{"formula": "TaMoN", "sg": "P4/nmm, No. 129", "case": "(001) facet", "xc": "DFT-r2SCAN", "E_vac − EF [eV]": 2.68}
{"formula": "K3Hg8In3", "sg": "Immm, No. 71", "case": "(001) facet", "xc": "r²SCAN+rVV10", "E_vac − EF [eV]": 2.96}
{"formula": "Fe2CoSn3", "sg": "Cmmm, No. 65", "case": "(110) facet", "xc": "DFT-r2SCAN", "E_vac − EF [eV]": 4.30}
{"formula": "DyHf4N6", "sg": "C2/m, No. 12", "case": "(10-1) facet", "xc": "DFT-r2SCAN", "E_vac − EF [eV]": 2.25}
{"formula": "Pa2PtAl3", "sg": "P6_3/mmc, No. 194", "case": "(10-10) facet", "xc": "DFT-r2SCAN", "E_vac − EF [eV]": 3.24}
{"formula": "CaZrNi2As2", "sg": "P6_3/mmc, No. 194", "case": "(0001) facet, no spin", "xc": "r²SCAN+rVV10", "E_vac − EF [eV]": 2.28}
{"formula": "PrPd3Zn2", "sg": "P6/mmm", "case": "(10-11) surface", "xc": "DFT-r2SCAN", "E_vac − EF [eV]": 4.09}
{"formula": "PbSe2 (lead diselenide)", "sg": "I4/mcm, No. 140", "case": "(213) facet", "xc": "r²SCAN+rVV10", "E_vac − EF [eV]": 5.02}
{"formula": "TaCuGa2", "sg": "P4/mmm, No. 123", "case": "(212) facet", "xc": "DFT-r2SCAN", "E_vac − EF [eV]": 4.44}
{"formula": "Zr5TiN6", "sg": "Cmcm, No. 63", "case": "(310) facet", "xc": "DFT-r2SCAN", "E_vac − EF [eV]": 3.06}
{"formula": "ZrNb2", "sg": "I4/mmm", "case": "(110) surface", "xc": "DFT-r2SCAN", "E_vac − EF [eV]": 4.37}
{"formula": "Nb6RhAu", "sg": "Pm-3, No. 200", "case": "(110) facet", "xc": "DFT-r2SCAN", "E_vac − EF [eV]": 3.97}